Formula	Space group	Functional	Hole conductivity effective mass (directional harmonic mean) [m0]
K₃F₂Cl	P3̄m1, No. 164	r2SCAN meta-GGA	2.113